DFT results

| Crystal | Symmetry | System | measured | Functional | Remark | Result |
|---|---|---|---|---|---|---|
| Co3 Ti4(0001) | P63/m, #176 | 6.3 Å thick film | - | GGA-PBEsol | - | E_surf 2.3 J/m2 |
| Hf3 S2 Se1 Te3 | P31m, #157 | neutral Te vacancy, supercell size: 27 atoms, reference: pure elements | - | MS0 | doubtful: it includes the strain energy of another functional's geometry | formation energy 2.5 eV |
| Al1 Ga5 N4 P2 | P3, #143 | neutral P vacancy (next to 4 Ga), 36-site supercell | - | r2SCAN meta-GGA | - | mean radial shift ⟨Δr⟩ of the defect's first neighbours (negative if inward) -0.223 Å; maximum atomic displacement in the host lattice 0.266 Å |
| Fe1 Ge2 | I4/mcm, #140 | Bi dopant on a Ge site, sublattice concentration 1/16 | - | DFT-LDA | - | electronic DOS in a window of about ±0.4 eV centered on the Fermi energy 0.646 states/eV per atom; spin polarization near E_F -25.48 %; total spin magnetic moment of the cell 9.927 Bohr magnetons; largest local magnetic moment (spin contribution) 1.337 Bohr magnetons |
| Pd8 Te1(110) | I4/mmm, #139 | 11.7 Å thick film | - | r2SCAN meta-GGA | - | average nearest-neighbour interatomic distance 2.725 Å; film thickness measured between the outermost atomic centers 9.792 Å; shortest interatomic distance 2.684 Å |
| Ag2 Ba1 In2(100) | P4/nmm, #129 | 4.8 Å thick film | - | r2SCAN meta-GGA | doubtful: the cells may differ in a second way, such as a distortion that only some of them made, so their differences needn't come from the stated change | film thickness measured between the outermost atomic centers 2.739 Å |
| Au1 Pd3 Zn1(001) | C2/c, #15 | 4.5 Å thick film | - | r2SCAN meta-GGA | - | electron work function 5.1 eV |
| Ge1 S2 | I-42d, #122 | - | Ge1 S2 (phase not stated): band gap 3.4 eV | HSE06 hybrid DFT | - | calculated largest eigenvalue gap in the neighborhood of the Fermi level 3.702 eV; calculated energy of the lowest unoccupied state relative to the highest occupied state 3.702 eV |